Computed values

Crystal & Space group & Theory & Bulk modulus [GPa] \\
\hline
SrBa2O3 & P-3m1 & r2SCAN meta-GGA & 81 \\
VZrGe & I4/mmm & r2SCAN meta-GGA & 132 \\